DFT results

* In4PAsSb2 (space group I-42m), Sn substituting for In, 1 in 16: r2SCAN (remark: doubtful) total spin moment per cell 0.250 Bohr magnetons, maximum site-projected spin moment 0.034 Bohr magnetons
* Mn3GaN (space group R-3m), carbon incorporated on the nitrogen sublattice (C_N), 1-in-7 replacement: PBEsol total spin moment per cell 20.8 Bohr magnetons, maximum site-projected spin moment 0.967 Bohr magnetons
* In4Ga3As7 (space group P1), neutral As vacancy (site 2 of 7), 28-atom cell: r2SCAN+D3(BJ) (remark: doubtful) total spin moment per cell 0.333 Bohr magnetons, maximum site-projected spin moment 0.058 Bohr magnetons
* MgS (space group P42/mnm), arsenic incorporated on the sulfur sublattice (As_S), 1-in-16 replacement: r2SCAN+SOC total spin moment per cell 0.996 Bohr magnetons, maximum site-projected spin moment 0.348 Bohr magnetons, largest magnitude of the atomic orbital moment μL 0.027 Bohr magnetons
* LuCuO2 (space group P63/mmc), neutral copper on the lutetium site (Cu_Lu), supercell of 32 atoms: r2SCAN total spin moment per cell 2 Bohr magnetons, maximum site-projected spin moment 0.788 Bohr magnetons
* Mn2Rh6B (space group Fm-3m), neutral boron self-interstitial (B_i), supercell of 36 atoms: PBEsol (remark: doubtful) total spin moment per cell 28.43 Bohr magnetons
* Sn5Ge4Si3 (space group P3m1), Bi substituting for Si (next to 3 Ge and 1 Sn), 1 in 9: B1WC (remark: doubtful) total spin moment per cell 0.500 Bohr magnetons, maximum site-projected spin moment 0.044 Bohr magnetons
* Si2CN4 (space group Aea2), iridium incorporated on the silicon sublattice (Ir_Si), 25% Ir doping: PBEsol total spin moment per cell 0.967 Bohr magnetons, maximum site-projected spin moment 0.351 Bohr magnetons
* YSc2In3N6 (space group P4/mmm), neutral missing indium atom (v_In) (site 1 of 2), supercell of 48 atoms: BEEF-vdW (remark: doubtful: the moment doesn't fit the electron count, so bands are partly filled on this k-mesh) total spin moment per cell 0.786 Bohr magnetons, maximum site-projected spin moment 0.079 Bohr magnetons
* CaTi2O4 (space group Cmcm), manganese incorporated on the titanium sublattice (Mn_Ti), 1-in-12 replacement: HISS total spin moment per cell 3 Bohr magnetons, maximum site-projected spin moment 4.307 Bohr magnetons
* antiperovskite MgCo3C (space group Pm-3m), Li substituting for Mg, 1 in 8: rev-vdW-DF2 (remark: doubtful) total spin moment per cell 9.184 Bohr magnetons
* Cr2Ag2SbS6 (space group C2/m), niobium incorporated on the chromium sublattice (Nb_Cr), 1-in-6 replacement: r2SCAN+rVV10 total spin moment per cell 14 Bohr magnetons, maximum site-projected spin moment 2.805 Bohr magnetons
* Ga4SeS3 (space group P-6m2), zinc incorporated on the gallium sublattice (Zn_Ga) (site 4 of 4), 1-in-24 replacement: DD-RSH-CAM (remark: doubtful) total spin moment per cell 0.500 Bohr magnetons, maximum site-projected spin moment 0.098 Bohr magnetons
* chalcopyrite CdSiAs2 (space group I-42d), Sn substituting for Cd, 1 in 8: PBEsol (remark: doubtful) total spin moment per cell 0.150 Bohr magnetons, maximum site-projected spin moment 0.022 Bohr magnetons
* B-type Sc2O3 (space group C2/m), phosphorus incorporated on the oxygen sublattice (P_O) (site 3 of 5), 1-in-27 replacement: r2SCAN total spin moment per cell 1 Bohr magnetons, maximum site-projected spin moment 0.417 Bohr magnetons
* MgSn3Zn4O8 (space group Pm), nitrogen incorporated on the oxygen sublattice (N_O) (site 8 of 8), 1-in-16 replacement: r2SCAN+D3(BJ) total spin moment per cell 1 Bohr magnetons, maximum site-projected spin moment 0.121 Bohr magnetons